Calculated properties

orthorhombic BaAg3Zn2 (Cmcm) / DFT-r2SCAN / mean net atomic charge of Ba from Bader analysis: 1.26 e / mean net atomic charge of Ag from Bader analysis: -0.48 e / mean net atomic charge of Zn from Bader analysis: 0.08 e
L12 Ni3Ge / DFT-r2SCAN / bulk elastic modulus: 215 GPa
orthorhombic RhPtZnGa (Pmmm) / DFT-r2SCAN / stiffness matrix element C11: 241 GPa / stiffness matrix element C12: 179 GPa / stiffness matrix element C13: 175 GPa / stiffness matrix element C22: 304 GPa / stiffness matrix element C23: 140 GPa / stiffness matrix element C33: 293 GPa
G-phase Mg6Ni16Ge7 / DFT-r2SCAN / volume per atom: 12.9 Å³/atom
tetragonal TiNbGe (P4/nmm) / DFT-r2SCAN / rigidity modulus: 72.6 GPa / Young's modulus: 190 GPa / Poisson's ratio: 0.31 / mass per unit volume: 7.21 g/cc / K: 162 GPa / Ranganathan–Ostoja-Starzewski anisotropy index: 1.3
hexagonal PdAuAl (P-62m) / DFT-r2SCAN (remark: metallic, and in good metals electrons carry most of the heat) / B/G: 3.49 / speed of sound (longitudinal): 4.26 km/s / speed of sound (transverse waves): 1.94 km/s / Debye velocity: 2.19 km/s / T_Debye: 262 K / minimum lattice thermal conductivity: 0.73 W/(m·K)
orthorhombic Pd5Al2 (Pnma) / DFT-r2SCAN / volume per atom: 14.4 Å³/atom
orthorhombic Gd3ONTe2 (Pnma) / DFT-r2SCAN / B/G: 2.07 / speed of sound (longitudinal): 3.74 km/s / speed of sound (transverse waves): 2.02 km/s / Debye velocity: 2.26 km/s / T_Debye: 233 K / minimum lattice thermal conductivity: 0.52 W/(m·K)
C8H14N4O6P2 (P-1) / r2SCAN+rVV10 / dNN(H–O): 1.02 Å / dNN(H–N): 1.04 Å / dNN(C–H): 1.08 Å / NN N–N separation: 1.31 Å / dNN(C–N): 1.37 Å / dNN(P–O): 1.50 Å
HfTiPd4 (C2/m) / DFT-r2SCAN / ρλ along the worst axis: 19.2 ×10⁻¹⁶ Ω m²
orthorhombic Sr2MnGaO5 (Fmmm) / r2SCAN+U / hole mass parallel to the c-axis: 1.2 m_0 / hole effective mass along the b axis: 2.8 m_0 / hole mass along the a-axis: 3.2 m_0
orthorhombic LiBa5GaN3F5 (Pnma) / r2SCAN shifted to the HSE06 gap / zero-frequency electronic refractive index: 2.08 / electronic dielectric constant: 4.34 / RI at 589 nm: 2.25 / long-wavelength refractive-index anisotropy: 0.161 / refractive-index anisotropy at 589 nm: 0.281 / direct absorption onset at α = 1 μm⁻¹: 2.54 eV
Ba2RhPdBi4 (Amm2) / r2SCAN+rVV10 / R(450 nm): 42 % / R(550 nm): 44 % / R(633 nm): 49 % / R(650 nm): 50 %
monoclinic SrAgScS3 (P21/m) / r2SCAN + spin-orbit coupling / r2SCAN gap with SOC: 0.99 eV
CaPd4As2 (P42/mnm) / DFT-r2SCAN / dNN(Pd–As): 2.53 Å / dNN(Ca–As): 3.08 Å
orthorhombic Y3Pd3Zn8 (Immm) / DFT-r2SCAN (remark: metallic, and in good metals electrons carry most of the heat) / B/G: 2.66 / speed of sound (longitudinal): 4.36 km/s / speed of sound (transverse waves): 2.18 km/s / Debye velocity: 2.45 km/s / T_Debye: 281 K / minimum lattice thermal conductivity: 0.72 W/(m·K)
monoclinic K2Hg3Te2 (C2/m) / r2SCAN+rVV10 / density-of-states mass of conduction electrons: 0.32 m_0 / effective density of states in the conduction band at room temperature: 4.6e+18 cm⁻³ / energy separation between the two lowest conduction bands: 1.19 eV / hole effective mass mh*: 0.99 m_0 / hole density-of-states effective mass: 1.9 m_0 / effective density of states at the valence band edge at room temperature: 6.7e+19 cm⁻³
hexagonal Mn4CoZnN2 (P-6m2) / DFT-r2SCAN / ωp: 1.66 eV / rms Fermi velocity ⟨v_F²⟩^(1/2): 2.01 ×10⁵ m/s / product of resistivity and mean free path: 39.7 ×10⁻¹⁶ Ω m² / plasma frequency along the direction where it is lowest: 1.26 eV / largest principal value of ωp: 1.82 eV / resistivity scaling figure of merit ρλ for the best axis: 33.8 ×10⁻¹⁶ Ω m²
triclinic BiHgN (P-1) / r2SCAN+rVV10 / N_6s(EF) of Bi in states/(eV·Bi atom): 0.016 / N_6p(EF) of Bi in states/(eV·Bi atom): 0.34 / N_5d(EF) of Hg in states/(eV·Hg atom): 0.009 / N_2p(EF) of N in states/(eV·N atom): 0.008
tetragonal MnFeSe2 (P-4m2) / r2SCAN+rVV10 / in-plane (ab) electron effective mass: 1.4 m_0 / electron effective mass along c: 39 m_0
rhombohedral beryllium monosulfide (R3m) / DFT-r2SCAN / mean net atomic charge of Be from Bader analysis: 1.67 e / mean net atomic charge of S from Bader analysis: -1.67 e
ZrSnSe2S2 (Pmn21) / r2SCAN+rVV10 / Zr 4d orbital occupancy per atom: 2.5 / Sn 5s orbital occupancy per atom: 1.2 / centre of gravity of the occupied Sn 5s states with respect to the top of the valence band: -7.76 eV / Sn 5p orbital occupancy per atom: 2.0 / Se 4p orbital occupancy per atom: 4.4 / centre of gravity of the occupied Se 4p states with respect to the top of the valence band: -2.12 eV
orthorhombic Lu2Cu2O5 (Pna21) / DFT-r2SCAN / density-of-states mass of conduction electrons: 12 m_0 / effective density of states in the conduction band at room temperature: 1.1e+21 cm⁻³ / energy separation to the next conduction band of the same spin: 0.00 eV / hole effective mass mh*: 14 m_0 / hole density-of-states effective mass: 13 m_0 / effective density of states at the valence band edge at room temperature: 1.2e+21 cm⁻³
TeF4 (C2/c) / r2SCAN+rVV10 / calculated smallest direct gap including spin–orbit coupling (SOC): 4.49 eV
monoclinic LiCuCl4 (P21/c) / r2SCAN+rVV10 shifted to the HSE06 gap / zero-frequency electronic refractive index: 2.39 / electronic dielectric constant: 5.71 / RI at 589 nm: 3.65 / long-wavelength refractive-index anisotropy: 0.434 / refractive-index anisotropy at 589 nm: 1.032 / direct absorption onset at α = 1 μm⁻¹: 1.72 eV
BaOsTeO6 (P312) / DFT-r2SCAN / in-plane (ab) electron effective mass: 0.87 m_0
monoclinic Y4Ga2Sn5 (P2/m) / DFT-r2SCAN / unscreened Drude plasma energy: 3.58 eV / minimum unscreened plasma energy over polarizations: 2.94 eV / position of the lowest plasmon resonance: 13.71 eV / −Re(ε)/Im(ε) at a wavelength of 633 nm: 0.03 / solar absorptance of an opaque sample: 42 % / T_lum (film thickness 10 nm): 19 %
hexagonal ScCu3Zn2 (P63/mmc) / DFT-r2SCAN / real relative permittivity (n² − k²) at 633 nm: -10 / Im(ε) at 633 nm: 12
monoclinic C6H4KNO3 (P21/c) / r2SCAN+rVV10 / electron effective mass along b: 10 m_0 / electron mass 21° off the a-axis: 13 m_0 / effective mass mn* for electrons 15° away from [101]: 22 m_0
Na2NbSe3 (P-1) / DFT-r2SCAN / VB1–VB2 splitting: 0.36 eV
tetragonal YRe4Si2 (P42/mnm) / DFT-r2SCAN / N_4d(EF) of Y in states/(eV·Y atom): 0.44 / N_5d(EF) of Re in states/(eV·Re atom): 0.56 / N_3p(EF) of Si in states/(eV·Si atom): 0.14
monoclinic SiH3I (P21/c) / r2SCAN+rVV10 / stiffness matrix element C11: 12.4 GPa / stiffness matrix element C12: 3.3 GPa / stiffness matrix element C13: 6.7 GPa / stiffness matrix element C22: 15.3 GPa / stiffness matrix element C23: 5.8 GPa / stiffness matrix element C33: 12.6 GPa